Calculations on missing O atom near the interface of amorphous Al₂O₃ with amorphous InGa₃Zn₂O₈ (1.9 Å deep in the a-Al₂O₃ layer measured from interface 1, bonded to 2 Al and 1 Ga) with HSE (remark: one site in one model; a nearby site is lower; a lower state of another sort isn't counted; a lower structure may be missing; this method missed its lab check) yield an effective correlation energy U for defect charge q = +1 of -0.49 eV.
With HSE06 (relaxed in HSE06), we obtain for N on O's site in amorphous In-Ga-Zn oxide (In:Ga:Zn = 2:2:1) (at an O site originally bonded to Ga at 1.83 Å, Ga at 1.99 Å, In at 2.14 Å) (remark: a learned potential made the glass; not checked against measurements, and a related check on crystals missed; one site in one model) a U_eff of 0.66 eV.
Calculations on V_N near the interface of coherently strained Al₀.₅Ga₀.₅N on GaN(0001) (6.2 Å into GaN from interface 2, N-polarity (0001̄) face of GaN touching Al₀.₅Ga₀.₅N, 4 bonds to Ga) with TASK (remark: one site in one model; the same calculation in HSE06 missed its lab check) yield an effective correlation energy U for defect charge q = +2 of -0.16 eV, an effective correlation energy U for defect charge q = +1 of 2.83 eV and an effective correlation energy U for defect charge q = 0 of 0.04 eV.
With r²SCAN, we obtain for a near-interface As dangling bond back-bonded to one Al, one Ga and one In in Al₂O₃/As-terminated In₀.₅Ga₀.₅As(001) (1.1 Å beneath the top (001) surface of In₀.₅Ga₀.₅As, As-terminated, in contact with Al₂O₃, interface 1) (remark: one site in one model; the same calculation in HSE06 failed its lab check on Si and SiC) an effective correlation energy U for defect charge q = 0 of 0.13 eV.
With HISS, we obtain for an N vacancy near the interface of Si₃N₄ on polar Al₀.₂₅Ga₀.₇₅N surfaces (d = 5.8 Å from interface 2 into Al₀.₂₅Ga₀.₇₅N, (0001̄) N-face of Al₀.₂₅Ga₀.₇₅N abutting Si₃N₄, NN: 2 Al + 2 Ga) (remark: one site in one model; the same calculation in HSE06 missed its lab check) an effective correlation energy U for defect charge q = +2 of 0.08 eV and an effective correlation energy U for defect charge q = +1 of 2.85 eV.
Calculations on missing O atom near the interface of amorphous HfO₂ with amorphous Al₂O₃ (1.7 Å deep in the a-HfO₂ layer measured from interface 2, bonded to 1 Al and 2 Hf) with HISS (remark: one site in one model; includes a wider rearrangement of the stack; the carrier is trapped on other atoms nearby; not converged with the cell's size; a lower structure may be missing; the same calculation in HSE06 missed its lab check) yield an effective correlation energy U for defect charge q = +1 of 0.83 eV.
Calculations on self-trapped holes (peroxide, charge state +2) in amorphous In-Ga-O (In:Ga = 1:5) (residing within a few Å of an O atom with states at the top of the valence band, original first shell: 1 Ga at 1.86 Å, 2 In at 2.03 and 2.13 Å) with DD-PBE0 (remark: a learned potential made the glass; not checked against measurements, and a related check on crystals missed; a single hole may be bound too weakly; one site in one model) yield a U_eff of -0.63 eV.
Calculations on a silicon monovacancy near the interface of Si₄O₅N₂ with the (001) face of silicon (depth 5.0 Å in Si (interface 2), site coordinated by 4 Si) with r²SCAN (remark: one site in one model; the defect moves or rebonds away from this site; a nearby site is lower; a lower state of another sort isn't counted; the carrier is trapped on other atoms nearby; the same calculation in HSE06 missed its lab check) yield an effective correlation energy U for defect charge q = -1 of 0.94 eV.
With HSE06 (relaxed in HSE06), we obtain for one N atom replacing one O atom in a-InGaZnO₄ at a reduced density of 5.24 g/cm³ (O site originally coordinated by two Ga at 1.81 and 1.86 Å and one Zn at 2.00 Å) (remark: a learned potential made the glass; not checked against measurements, and a related check on crystals missed; one site in one model; includes a lasting rearrangement of the glass) a U_eff of 1.38 eV.
Calculations on Si DB with Si_2O backbonding near the interface of HfO₂/SiO₂/Si(001) (d = 0.5 Å into Si, interface 4: lower Si(001)/SiO₂) with HSE (remark: one site in one model; this method failed its lab check) yield an effective correlation energy U for defect charge q = 0 of 0.85 eV.
With DD-PBE0, we obtain for an interstitial O2 molecule in amorphous Ga2O3 (at a site beside a void where it rests at charge 0 as a triplet O2 molecule, with O bonded to no metal, and O bonded to no metal) (remark: a learned potential made the glass; not checked against measurements, and a related check on crystals missed; one site in one model) a U_eff of -0.58 eV.
With HISS, we obtain for N on O's site in amorphous In-Ga-Zn oxide (In:Ga:Zn = 5:1:3) (at an O site originally bonded to Zn at 2.10 Å, In at 2.10 Å, In at 2.12 Å, In at 2.33 Å) (remark: a learned potential made the glass; not checked against measurements, and a related check on crystals missed; a single hole may be bound too weakly; one site in one model) a U_eff of 0.24 eV.
With HISS, we obtain for interstitial oxygen near the interface between amorphous SiO₂ and the underlying amorphous InGaZnO₄ (2.9 Å into the amorphous InGaZnO4 from interface 2, bonded to 2 O + 1 Zn at charge +2, bonded to 1 In + 1 Si + 2 Zn at charge -2) (remark: one site in one model; includes a wider rearrangement of the stack; not converged with the cell's size; an unsure charge correction; its depth differs with its charge; the same calculation in HSE06 missed its lab check) an effective correlation energy U for defect charge q = -1 of -0.94 eV.
With r²SCAN, we obtain for a C vacancy near the interface of SiO2 on the polar faces of 4H-SiC (0.6 Å into the 4H-SiC from interface 2, the C face, (000-1), of 4H-SiC against SiO2, at a site bonded to 4 Si) (remark: one site in one model; the same calculation in HSE06 missed its lab check) an effective correlation energy U for defect charge q = -1 of 0.31 eV.
Calculations on the O-site N dopant in amorphous InGaZnO (In/Ga/Zn = 2/1/1) (O site, d(O–Zn) = 1.99, 2.02 Å and d(O–In) = 2.15, 2.17 Å in the pristine structure) with HSE06 (relaxed in HSE06) (remark: a learned potential made the glass; not checked against measurements, and a related check on crystals missed; one site in one model) yield a U_eff of 0.47 eV.
With r²SCAN, we obtain for a self-trapped hole center in the peroxide configuration (q = +2) in amorphous In-Ga-Zn oxide (1:2:1 cation ratio) (in a few-Å radius around an O site at the VB edge, original nearest neighbors Zn 1.89 Å, Zn 1.92 Å, Zn 1.94 Å) (remark: a learned potential made the glass; not checked against measurements, and a related check on crystals missed; a single hole may be bound too weakly; one site in one model; includes a lasting rearrangement of the glass; the holes would rather be in the valence band) a U_eff of -0.01 eV.